First-principles data

amorphous InGaZnO4 of low density (5.24 g/cm³), In atom (neighbours O at 2.07, 2.15, 2.21, 2.22, 2.24 and 2.27 Å; nearest metal Ga at 3.04 Å; 3.03 Å from the defect) at interstitial H (charge 0; as H on metal; nearest metals Zn at 1.7 Å, Zn at 1.8 Å, In at 3.0 Å, Zn at 3.1 Å and Ga at 3.5 Å); LAK on r2SCAN geometries (remark: a learned potential made the glass; the structure isn't a minimum in HSE06; the isotropic part lacks core polarization; this form is never the stable one in HSE06); isotropic ¹¹⁵In HFCC: -28.0 MHz; smallest-magnitude principal value of the ¹¹⁵In hyperfine tensor: -27.7 MHz; ¹¹⁵In A-tensor principal value (middle by absolute value): -28.0 MHz; largest-magnitude principal value of the ¹¹⁵In hyperfine tensor: -28.3 MHz
amorphous indium gallium oxide with an atomic In:Ga ratio of 1:5, In atom (neighbours O at 2.06, 2.09, 2.16, 2.17, 2.27 and 2.29 Å; nearest metal Ga at 2.92 Å; 6.08 Å from the defect) at an O vacancy holding one H (charge 0; as H on metal; the missing O was bonded to 3 Ga; nearest metals Ga at 1.8 Å, Ga at 2.1 Å, Ga at 2.3 Å, Ga at 3.2 Å and Ga at 3.3 Å); LAK on r2SCAN geometries (remark: not checked against measurements; a learned potential made the glass; it may ionize in a larger cell; the isotropic part lacks core polarization; this form is never the stable one in HSE06); isotropic ¹¹⁵In HFCC: 47.9 MHz; smallest-magnitude principal value of the ¹¹⁵In hyperfine tensor: 47.0 MHz; ¹¹⁵In A-tensor principal value (middle by absolute value): 47.3 MHz; largest-magnitude principal value of the ¹¹⁵In hyperfine tensor: 49.4 MHz
amorphous indium zinc oxide with an atomic In:Zn ratio of 2:1, In atom (neighbours O at 2.08, 2.08, 2.16 and 2.29 Å; H at 1.81 Å; nearest metal In at 2.99 Å; 1.81 Å from the defect) at an O vacancy holding one H (charge 0; as H on metal; the missing O was bonded to 3 In; nearest metals In at 1.7 Å, Zn at 2.4 Å, In at 2.5 Å, Zn at 2.5 Å and Zn at 3.2 Å); r²SCAN (remark: not checked against measurements; a learned potential made the glass; the structure isn't a minimum in HSE06; it may ionize in a larger cell; this method's Ga and In couplings were 30 to 70% too small in two measured radicals; the isotropic part lacks core polarization; this form is never the stable one in HSE06); isotropic ¹¹⁵In HFCC: -143 MHz; smallest-magnitude principal value of the ¹¹⁵In hyperfine tensor: -124 MHz; ¹¹⁵In A-tensor principal value (middle by absolute value): -150 MHz; largest-magnitude principal value of the ¹¹⁵In hyperfine tensor: -156 MHz
amorphous InGaZnO_x (In/Ga/Zn molar ratio 3/1/2), In atom (neighbours O at 2.05, 2.08, 2.14, 2.17 and 2.19 Å; nearest metal In at 3.36 Å; 5.17 Å from the defect) at an O vacancy (charge +1; the missing O was bonded to 1 In, 1 Ga and 2 Zn; nearest metals Ga at 1.8 Å, In at 2.0 Å, Zn at 2.6 Å, Zn at 2.8 Å and Zn at 2.9 Å); LAK on r2SCAN geometries (remark: not checked against measurements; a learned potential made the glass; the structure isn't a minimum in HSE06; the isotropic part lacks core polarization; this form is never the stable one in HSE06); isotropic ¹¹⁵In HFCC: 54.2 MHz; smallest-magnitude principal value of the ¹¹⁵In hyperfine tensor: 51.2 MHz; ¹¹⁵In A-tensor principal value (middle by absolute value): 51.6 MHz; largest-magnitude principal value of the ¹¹⁵In hyperfine tensor: 59.9 MHz